Co7W in Fm-3m, no. 225, +2% biaxial strain in the (001) plane
functional: EAM (force field)
E_strained − E_unstrained: 1.093 meV atom⁻¹
average in-plane stress (tensile positive): 0.579 GPa

Ba2HgSbBi in Cmc21, no. 36, +1.5% biaxial strain in the (001) plane
functional: SevenNet-l3i5 (machine-learned potential)
E_strained − E_unstrained: -2.622 meV atom⁻¹
average in-plane stress (tensile positive): -0.202 GPa

Zn3Cd2S3Se2 in R3m, no. 160, +2.4% uniaxial strain along [0001]
functional: SevenNet-l3i5 (machine-learned potential)
E_strained − E_unstrained: 3.403 meV atom⁻¹
uniaxial stress σ (positive in tension): 1.937 GPa

Al5Zn3Sr2 in P-4m2, no. 115, +3% biaxial strain in the (110) plane, other dimensions held
functional: r2SCAN
E_strained − E_unstrained: 15.06 meV atom⁻¹
average in-plane stress (tensile positive): 3.690 GPa

Na2ZrSeO6 in R-3, -2% biaxial strain in the (0001) plane
functional: r2SCAN
E_strained − E_unstrained: 9.089 meV atom⁻¹
average in-plane stress (tensile positive): -6.507 GPa

Tl2SnCl6 (thallium hexachlorostannate) in Fm-3m, no. 225, +0.75% biaxial strain in the (001) plane
functional: LDA
E_strained − E_unstrained: 0.307 meV atom⁻¹
average in-plane stress (tensile positive): 0.265 GPa

Sr2LaWO6 in C2/m, -0.5% biaxial strain in the (001) plane
functional: CHGNet 0.3.0 (machine-learned potential)
E_strained − E_unstrained: 0.254 meV atom⁻¹
average in-plane stress (tensile positive): -0.520 GPa

Ga3ZnTi2 in Cmmm, no. 65, -0.5% uniaxial strain along [100]
functional: MACE-MPA-0 (machine-learned potential)
E_strained − E_unstrained: 0.154 meV atom⁻¹
uniaxial stress σ (positive in tension): -0.635 GPa

Al4GaAs5 in I-4m2, no. 119, +2% uniaxial strain along [110]
functional: PET-OMAD-S (machine-learned potential)
E_strained − E_unstrained: 1.955 meV atom⁻¹
uniaxial stress σ (positive in tension): 1.387 GPa

Sn3S2Te4 in P3m1, no. 156, +3% uniaxial strain along [11-20]
functional: r2SCAN+D3(BJ)
remark: doubtful
E_strained − E_unstrained: 4.560 meV atom⁻¹

Fe5Ge in P-3m1, no. 164, +0.5% biaxial strain in the (11-20) plane
functional: PET-OMat-S (machine-learned potential)
E_strained − E_unstrained: 0.511 meV atom⁻¹
average in-plane stress (tensile positive): 1.383 GPa

Cu3Ti2 in I4/mmm, no. 139, +0.75% shear strain between [001] and [100]
functional: PET-OMat-S (machine-learned potential)
E_strained − E_unstrained: 0.183 meV atom⁻¹
tangential stress: 0.558 GPa

BaCu2O2 in I41/amd, +3% biaxial strain in the (001) plane
functional: r2SCAN
E_strained − E_unstrained: 7.015 meV atom⁻¹
average in-plane stress (tensile positive): 2.363 GPa

RhCs3F6 in C2/m, no. 12, +2% uniaxial strain along [010]
functional: PBEsol
E_strained − E_unstrained: 0.344 meV atom⁻¹
uniaxial stress σ (positive in tension): 0.396 GPa

Mg2FeH6 (magnesium iron hexahydride) in Fm-3m, no. 225, +6.75% shear strain between [110] and [001]
functional: MACE-MPA-0 (machine-learned potential)
E_strained − E_unstrained: 6.543 meV atom⁻¹
tangential stress: 4.326 GPa

Al2In3PSb4 in C2, no. 5, +3% biaxial strain in the (001) plane, other dimensions held
functional: PBEsol
remark: doubtful: two programs disagree under PBEsol
E_strained − E_unstrained: 17.59 meV atom⁻¹

chalcopyrite zinc germanium arsenide, +1.6% uniaxial strain along [100]
functional: PBEsol
E_strained − E_unstrained: 1.271 meV atom⁻¹
uniaxial stress σ (positive in tension): 1.178 GPa

Ga2Al4P5As in P3m1, -1.5% biaxial strain in the (0001) plane
functional: PET-OMAD-S (machine-learned potential)
E_strained − E_unstrained: 5.076 meV atom⁻¹
average in-plane stress (tensile positive): -2.678 GPa

Mg3Nb6O11 in P-3m1, -0.75% biaxial strain in the (10-10) plane
functional: PBEsol
E_strained − E_unstrained: 1.622 meV atom⁻¹
average in-plane stress (tensile positive): -2.674 GPa

MgZnSSe in R3m, +2% biaxial strain in the (10-10) plane, other dimensions held
functional: AM05
E_strained − E_unstrained: 7.404 meV atom⁻¹
average in-plane stress (tensile positive): 2.478 GPa

AlFeOsTi in F-43m, no. 216, +3.6% biaxial strain in the (001) plane, other dimensions held
functional: MACE-MPA-0 (machine-learned potential)
E_strained − E_unstrained: 49.69 meV atom⁻¹
average in-plane stress (tensile positive): 14.44 GPa

MoV2Ge2 in P4/mbm, no. 127, +2% biaxial strain in the (110) plane
functional: SevenNet-l3i5 (machine-learned potential)
remark: doubtful: it relaxed to a cell whose proportions differ from the given one's by over 8%
E_strained − E_unstrained: 9.286 meV atom⁻¹
average in-plane stress (tensile positive): 4.985 GPa

La4PdO7 in C2/m, -1.5% uniaxial strain along [100]
functional: MACE-MPA-0+D3(BJ) (machine-learned potential)
E_strained − E_unstrained: 1.575 meV atom⁻¹
uniaxial stress σ (positive in tension): -2.172 GPa

K2TeBrCl5 in I4mm, no. 107, +1.2% uniaxial strain along [100]
functional: r2SCAN
E_strained − E_unstrained: 0.238 meV atom⁻¹
uniaxial stress σ (positive in tension): 0.209 GPa

Sb2Te3 (antimony(III) telluride) in P-3m1, no. 164, +2% uniaxial strain along [1-100]
functional: SCAN+rVV10
E_strained − E_unstrained: 2.339 meV atom⁻¹
uniaxial stress σ (positive in tension): 1.119 GPa

Cu2ZnGeTe4 in I-4, +1% uniaxial strain along [001]
functional: PBEsol
E_strained − E_unstrained: 0.295 meV atom⁻¹
uniaxial stress σ (positive in tension): 0.450 GPa

MoWO6 in P4mm, -3% biaxial strain in the (001) plane, other dimensions held
functional: PBEsol
E_strained − E_unstrained: 41.61 meV atom⁻¹
average in-plane stress (tensile positive): -16.05 GPa

Ag2GeSTe2 in Cmc21, no. 36, -1.6% uniaxial strain along [100]
functional: PBEsol
E_strained − E_unstrained: 0.769 meV atom⁻¹
uniaxial stress σ (positive in tension): -0.569 GPa

Al5CuIrTi in P3m1, no. 156, +1% biaxial strain in the (0001) plane
functional: PET-OMAD-S (machine-learned potential)
E_strained − E_unstrained: 2.337 meV atom⁻¹
average in-plane stress (tensile positive): 2.427 GPa

tungsten bronze Nb5LaK2O15, -2.4% biaxial strain in the (001) plane
functional: r2SCAN
E_strained − E_unstrained: 18.11 meV atom⁻¹
average in-plane stress (tensile positive): -9.223 GPa

Bi2Sb2STe5 in P2/m, no. 10, +1% biaxial strain in the (001) plane
functional: r2SCAN+D3(BJ)
E_strained − E_unstrained: 1.456 meV atom⁻¹
average in-plane stress (tensile positive): 0.728 GPa

SnGe4Te5 in Cm, no. 8, +1% uniaxial strain along [100]
functional: PBEsol
E_strained − E_unstrained: 0.375 meV atom⁻¹
uniaxial stress σ (positive in tension): 0.485 GPa